[HSE06] magnesium aluminium oxide spinel, C incorporated on the O sublattice (C(O)) (remark: this charge state isn't settled): d_min(C–O), q = +6 = 1.27 angstrom, displacement of C from the lattice site in charge state +6 = 2.57 angstrom
[r²SCAN+rVV10 on rev-vdW-DF2 geometries] hydroxylated (001) surface of monoclinic HfO2, with 7.6 bridging OH per square nanometre, ordered monolayer of the silanetriol C12H28O3Si (O-H* + R-Si(OH)3 → O-Si(OH)2R* + H2O, R = dodecyl), molecular coverage 3.79 nm⁻², 1 per periodic cell (remark: this kind of calculation missed its lab check; such changes were mostly too negative; the silanes aren't cross-linked): coating-induced vacuum level shift without band bending = -0.48 eV
[r²SCAN+rVV10] ZrO2 (orthorhombic, Pca21, polar) with 1.56% of the anions replaced by N and 1.56% by Cl, variable-cell relaxation to zero stress, Zr32O62NCl supercell: mean static relative permittivity at constant strain = 25.4, static relative permittivity εr along the long axis a at constant strain = 21.9, low-frequency dielectric constant along [010], clamped cell = 26.9, static dielectric tensor component ε33 at fixed strain, with 3 along the polar axis c = 27.5
[harmonic transition-state theory on RPBE//rev-vdW-DF2] decomposition step of surface-bound cyclic CH2CH2CH2CH2CH2 to cyclic CH2CH2CH2CH2CH plus adsorbed H on Ir(100): log10 of the backward rate constant in site⁻¹ s⁻¹ at 300 °C and unit coverages = 7.3, log10 of the reactive sticking probability at 300 °C = -9.8